Calculated properties

| Formula | Case | Theory | Remark | ΔE per O → NH substitution vs. the bare slab (NH$_3$ in, H$_2$O out, negative if favorable) [eV] |
|---|---|---|---|---|
| a free-standing (011) film of 5 cation layers cut from polar orthorhombic (Pmn21) HfO2 | indexed on a 3.4 × 5.1 × 3.8 Å cell, with 2 × (O replaced by NH) on each face per 43 Å² cell | r²SCAN+rVV10 | not checked against measurements; includes the effect of the field from its faces' net charge; it may have no barrier to the lower form; rough, as the bare film leaves this phase; only metastable | 1.963 |